DFT results

The recoil ejection of F from the surface of initially bare cubic TaN(100), then modified (added F: 10.4 per nm²) (6.123 eV primary knock-on atom F in the topmost position, 1 F–Ta bond to the slab, directed along the normal toward vacuum, 0.77 nm² cell, 0 K, one simulation) was studied in r²SCAN molecular dynamics, where its displacement of F along the outward surface normal after 7.21 fs equals 0.53 Å, its displacement of F along the outward surface normal after 16.39 fs equals 1.06 Å, its displacement of F along the outward surface normal after 28.96 fs equals 1.58 Å, its displacement of F along the outward surface normal after 42.3 fs equals 2.02 Å and its displacement of F along the outward surface normal after 59.14 fs equals 2.50 Å.